Calculated properties

Formula & Case & Functional & Remark & Result \\
\hline
bare (0001) face of ruthenium & reaction Ru(tmm)(CO)3 → C7H5O3Ru* + H* (by C-H scission; Ru(tmm)(CO)3 = tricarbonyl(trimethylenemethane)ruthenium) at a full inhibitor layer of 3-hexyne (bound by hexyne → C6H9* + ½ H2; 3.2 per nm²), less one molecule per cell,, 1.57 nm² of surface per supercell & optB88-vdW//r2SCAN+rVV10 & not checked against measurements & transition-state energy (relative to the separated reactants) 0.87 eV; activation barrier (from the adsorbed state) 1.48 eV; shift of the transition-state energy by the inhibitor (inhibited less uninhibited surface, each at its best site) 3.60 eV; reaction energy (from the separated reactants to the adsorbed products) 0.34 eV \\
low-density a-InGaZnO$_4$ model with ρ = 5.53 g·cm⁻³ & O atom (neighbours Ga at 1.82 Å (which has 4 O), Ga at 1.83 Å (4 O), In at 2.10 Å (5 O)), defect-free quenched configuration #8 & LAK ΔSCF on r2SCAN geometries & not checked against measurements; a learned potential made the glass & core-level O 1s binding-energy shift (relative to its element's mean in the defect-free film) 0.31 eV \\
fcc Cu Σ11(332)[1-10] STGB & - & DFT-r2SCAN & - & radius of the largest interstitial hole, to the nearest nucleus 2.02 Å \\
diffusion of the Al interstitial or interstitialcy in bulk diamond-cubic Si & Q = +1 & DFT-HSE06 & not checked against measurements; no finite-size charge correction; not relaxed in its magnetic state & migration barrier 1.22 eV \\
an isolated pair of neutral Co and Te atoms & lowest electronic state found, relative to the separate atoms & scalar-relativistic MP2 & not checked against measurements; less sure, as one determinant describes the pair poorly & interaction energy (2 Å apart) -1.073 eV; interaction energy (2.2 Å apart) -2.284 eV \\
(101) face of alpha-cristobalite SiO$_2$ carrying 4.9 hydroxyls per square nanometre as single silanols & surface O atom (bonded to Si, and to Ga of the adsorbate; 0.3 Å below the adsorbate-free surface's top heavy atom) beside the adsorbed product of the step Ga-O-H* + Hf(NMe2)4 → Ga-O-Hf(NMe2)3* + HNMe2 (earlier: GaMe3 binds at O-H and loses Me as CH4, then H2O replaces the grafted group's Me with OH, releasing CH4 (twice)), adsorbed at an areal density of 0.61/nm² & r2SCAN on r2SCAN+rVV10 geometries & the product may have lower forms & Bader charge of O (ground state) -1.49 e; Bader charge of O (with the core hole, counting its charge) -0.83 e \\
Σ5 (210)[001] symmetric tilt coincidence-site-lattice boundary in CsCl-type NiAl with Cl occupying the Ni site & 0.73 nm² per solute atom & DFT-r2SCAN & not checked against measurements & segregation energy from a substitutional site in bulk NiAl (negative if bound) (most stable site) -1.43 eV \\
non-crystalline In-Ga oxide of metal composition In:Ga = 3:1 & In atom (neighbours O at 2.08, 2.11, 2.16, 2.17 and 2.30 Å; nearest metal In at 3.33 Å; 2.34 Å from the defect) at an O vacancy (charge +1; the missing O was bonded to 3 In; nearest metals In at 2.1 Å, In at 2.3 Å, In at 2.4 Å, In at 2.8 Å and Ga at 3.7 Å) & HSE06 on r2SCAN geometries & not checked against measurements; a learned potential made the glass; it may ionize in a larger cell; this method's Ga and In couplings were 30 to 70% too small in two measured radicals; the isotropic part lacks core polarization; this form is never the stable one in HSE06 & isotropic ¹¹⁵In hyperfine coupling 660 MHz; principal ¹¹⁵In hyperfine value (smallest in size) 634 MHz; principal ¹¹⁵In hyperfine value (middle in size) 638 MHz; principal ¹¹⁵In hyperfine value (largest in size) 708 MHz \\
Ti(C2H4)I3* → TiI3* + C2H4* on Al-terminated γ-TiAl(110) & - & rev-vdW-DF2 & this method puts whole depositions too far uphill & reaction energy (each species adsorbed separately) 0.31 eV \\
clean TiN(100) & C atom (in C3H7Cl2Si; bonded to 2 H and 2 C) of reacted Si(nPr)Cl3 (split into C3H7Cl2Si (on Ti) and Cl (on Ti)), adsorbed at an areal density of 0.86/nm² & r2SCAN+rVV10 & other products may be lower & bond length C-H 1.09 Å; shortest bond length C-C 1.53 Å; longest bond length C-C 1.54 Å; height above the adsorbate-free surface's top heavy atom 4.4 Å \\
gas-phase dissociative electron attachment e⁻ + Ta(tBu)Cl4 → Ta(tBu)Cl3 + Cl⁻ & - & r2SCAN-D4//ωB97X-D3(BJ) & not checked against measurements & thermochemical threshold energy at 0 K 0.28 eV \\
Cu(hfac) adsorbed on Al-terminated θ-CuAl2(001) & hfac: hexafluoroacetylacetonate & optB88-vdW//rev-vdW-DF2 & the same calculation in rev-vdW-DF2 missed its lab check & formation energy (against Cu(s), H2O(g), CH4(g), HF(g) and H2(g)) 6.40 eV \\